{"formula": "the reaction Mo((CH3)3CN)2(HN(CH3)2)N* → Mo((CH3)3CN)2N* + HN(CH3)2* on Mo/N-terminated β-Mo2N(001)", "xc": "rev-vdW-DF2", "remark": "the program warned about an electronic state", "transition-state Mo–N bond length for the bond being broken [Å]": 2.56, "transition-state imaginary-mode wavenumber with immobile slab atoms, sign dropped [cm⁻¹]": 97, "net charge on the adsorbate at the saddle point (Bader partitioning) [e]": -1.44, "ZPE difference between transition state and initial state [eV]": -0.03}